Simulation summary

When Pb3Sb2Te6 (No. 10) is calculated with r²SCAN, the electronic dielectric constant is 22.68.
When Rb2Y2W3O13 (C2/c) is calculated with r²SCAN, the electronic dielectric constant is 2.73, the lowest optical phonon frequency at Γ is 11 cm-1 and the highest optical phonon frequency for q → 0 including the nonanalytic term is 978 cm-1.
We ran GGA-PBEsol on AgTlTe (No. 62) and found that its electronic dielectric constant is 20.83, its lowest optical phonon frequency at Γ is 25 cm-1, its highest optical phonon frequency for q → 0 including the nonanalytic term is 142 cm-1 and its average frequency of the IR-active modes is 50 cm-1.
We ran r²SCAN on NaTlBi2Se4 (R-3m) and found that its electronic dielectric constant is 11.67, its minimum optical vibrational frequency is 29 cm-1, its highest optical phonon frequency for q → 0 including the nonanalytic term is 195 cm-1, its average Tl BEC is 2.10 e and its maximum principal refractive index n_max is 3.63.
We ran HSE06 on Ba2B3S6Cl (No. 155) and found that its electronic dielectric constant is 3.33, its lowest optical phonon frequency at Γ is 34 cm-1 and its highest optical phonon frequency for q → 0 including the nonanalytic term is 971 cm-1.
We ran r²SCAN on Rb2GeF6 (rubidium hexafluorogermanate) (No. 186) and found that its electronic dielectric constant is 2.02, its lowest optical phonon frequency at Γ is 46 cm-1, its highest optical phonon frequency for q → 0 including the nonanalytic term is 629 cm-1 and its average frequency of the IR-active modes is 101 cm-1.
We ran r²SCAN on zircon-type ScAsO4 (I41/amd) and found that its electronic dielectric constant is 3.84, its minimum optical vibrational frequency is 96 cm-1, its highest optical phonon frequency for q → 0 including the nonanalytic term is 951 cm-1 and its width of the range with a negative dielectric constant within the 770–1250 cm⁻¹ window is 55 cm-1.
When Au3KS2 (No. 164) is calculated with r²SCAN, the electronic dielectric constant is 5.73, the minimum optical vibrational frequency is 43 cm-1, the highest optical phonon frequency for q → 0 including the nonanalytic term is 339 cm-1 and the frequency of K vibrating in phase with its periodic images is 55 cm-1.
We ran r²SCAN on PbYCuSe2S (Cmcm) and found that its electronic dielectric constant is 9.93, its lowest optical phonon frequency at Γ is -7 cm-1 and its highest optical phonon frequency for q → 0 including the nonanalytic term is 293 cm-1.
We ran r²SCAN on cubic double perovskite strontium aluminum tantalate and found that its electronic dielectric constant is 4.02, its lowest optical phonon frequency at Γ is 47 cm-1 and its highest optical phonon frequency for q → 0 including the nonanalytic term is 868 cm-1.
When SrCd2As2 (P-3m1) is calculated with r²SCAN, the electronic dielectric constant is 11.24.
We ran r²SCAN on NaAs (No. 19) and found that its electronic dielectric constant is 8.40, its lowest optical phonon frequency at Γ is 32 cm-1 and its highest optical phonon frequency for q → 0 including the nonanalytic term is 230 cm-1.
We ran HSE06 on CsBrO3 (R3m) and found that its electronic dielectric constant is 2.50, its lowest optical phonon frequency at Γ is 59 cm-1 and its highest optical phonon frequency for q → 0 including the nonanalytic term is 874 cm-1.
When MgLiH3 (No. 33) is calculated with r²SCAN, the electronic dielectric constant is 3.76, the lowest optical phonon frequency at Γ is 145 cm-1, the highest optical phonon frequency for q → 0 including the nonanalytic term is 1450 cm-1 and the average frequency of the IR-active modes is 356 cm-1.
Experiment gives NaN3 (R-3m) an electronic permittivity of 2.2. We ran r²SCAN on NaN3 (sodium azide) (No. 140) and found that its electronic dielectric constant is 2.71, its minimum optical vibrational frequency is 126 cm-1, its highest optical phonon frequency for q → 0 including the nonanalytic term is 2196 cm-1 and its frequency of Na vibrating in phase with its periodic images is 154 cm-1.
We ran r²SCAN on (NO2)BrF6 (nitryl hexafluorobromate) (No. 12) and found that its electronic dielectric constant is 2.42.
We ran r²SCAN on LiTiPtIn (F-43m) and found that its electronic dielectric constant is 19.89, its lowest optical phonon frequency at Γ is 158 cm-1 and its highest optical phonon frequency for q → 0 including the nonanalytic term is 392 cm-1.
We ran r²SCAN on ScBi3O6 (No. 148) and found that its electronic dielectric constant is 5.44, its minimum optical vibrational frequency is 51 cm-1, its highest optical phonon frequency for q → 0 including the nonanalytic term is 634 cm-1, its maximum principal refractive index n_max is 2.37 and its largest principal Born effective charge of Sc is 5.23 e.
We ran HSE06 on K2Pd(CN)4 (potassium tetracyanopalladate(II)) (No. 141) and found that its electronic dielectric constant is 2.38, its lowest optical phonon frequency at Γ is 8 cm-1 and its highest optical phonon frequency for q → 0 including the nonanalytic term is 2265 cm-1.
When LaP3O9 (lanthanum metaphosphate) (No. 15) is calculated with r²SCAN, the electronic dielectric constant is 2.65, the lowest optical phonon frequency at Γ is 5 cm-1 and the highest optical phonon frequency for q → 0 including the nonanalytic term is 1349 cm-1.
As measured, CuCl (F-43m) has an electronic permittivity of 3.61 (γ, 298 K). When zinc-blende cuprous chloride is calculated with r²SCAN, the electronic dielectric constant is 4.53.
When NaSbO2 (sodium antimonite) (No. 15) is calculated with r²SCAN, the electronic dielectric constant is 4.08, the minimum optical vibrational frequency is 59 cm-1, the highest optical phonon frequency for q → 0 including the nonanalytic term is 661 cm-1 and the frequency of Na vibrating in phase with its periodic images is 180 cm-1.
When Na3VO4 (trisodium vanadate) (No. 4) is calculated with r²SCAN, the electronic dielectric constant is 2.70, the minimum optical vibrational frequency is 78 cm-1, the highest optical phonon frequency for q → 0 including the nonanalytic term is 938 cm-1 and the 1/ε_∞ − 1/ε_0 is 0.224.
When FrLaO2 (R-3m) is calculated with r²SCAN, the electronic dielectric constant is 4.00, the minimum optical vibrational frequency is 38 cm-1 and the highest phonon frequency is 433 cm-1.
When Zn2SrO3 (No. 36) is calculated with r²SCAN, the electronic dielectric constant is 3.78, the lowest optical phonon frequency at Γ is 80 cm-1, the highest optical phonon frequency for q → 0 including the nonanalytic term is 575 cm-1 and the average frequency of the IR-active modes is 244 cm-1.
We ran r²SCAN on LiZnSb (F-43m) and found that its electronic dielectric constant is 12.46, its lowest optical phonon frequency at Γ is 151 cm-1 and its highest optical phonon frequency for q → 0 including the nonanalytic term is 314 cm-1.
When Pb2OF2 (No. 137) is calculated with r²SCAN, the electronic dielectric constant is 3.94, the lowest optical phonon frequency at Γ is 29 cm-1 and the highest optical phonon frequency for q → 0 including the nonanalytic term is 494 cm-1.
When Ca2P2O7 (calcium diphosphate) (No. 12) is calculated with r²SCAN, the electronic dielectric constant is 2.64, the lowest optical phonon frequency at Γ is 91 cm-1 and the highest optical phonon frequency for q → 0 including the nonanalytic term is 1217 cm-1.
When 2H-strontium nickelate is calculated with r²SCAN, the electronic dielectric constant is 5.72, the lowest optical phonon frequency at Γ is -46 cm-1 and the highest optical phonon frequency for q → 0 including the nonanalytic term is 680 cm-1.
When KLiF2 (Pbca) is calculated with r²SCAN, the electronic dielectric constant is 1.95.
We ran r²SCAN on TaOI3 (C2/m) and found that its electronic dielectric constant is 6.14.
We ran r²SCAN on PbCaTe2 (No. 123) and found that its electronic dielectric constant is 13.44.